DFT results

Q: What does r2SCAN give for Co2Cu4AgPt intermetallic (Pmm2, orthorhombic)?
A: The calculated E_gap is 0.00 eV.